Simulation summary

PBEsol ΔSCF on r2SCAN+rVV10 geometries predicts that a surface Ga atom (bonded to 3 N, and to C of the adsorbate; 0.2 Å above the adsorbate-free surface's top heavy atom) beside reacted Pt(MeCp)Me3 (split into C8H13Pt (on Ga and N) and CH3 (on Ga)) on clean (10-10)-oriented GaN surface (surface concentration Γ = 1.01 nm⁻²) (remark: its lab check passed, but had no case like this; other products may be lower) has a Ga 2p3/2 chemical shift referenced to the substrate's own Ga 2p3/2 line of -0.06 eV.